[r2SCAN meta-GGA] Li3La3Bi4 (I-43d): shear modulus μ = 30 GPa, elastic modulus (E) = 74 GPa
[r2SCAN meta-GGA] Mg3Al4C4S (R-3m): shear modulus μ = 88 GPa, elastic modulus (E) = 217 GPa